[PET-OMAD-S (machine-learned potential)] Cd2TaN3 (#36): E_form = -0.3 eV per atom
[AM05] LiYCu2P2 (#164): E_form = -0.8 eV per atom